DFT results

Measurements on Y2Si2O7 (γ, P21/c) find a bulk modulus of 112 GPa (ceramic). Within r²SCAN+rVV10, y-YPS is found to have a B0 of 118 GPa.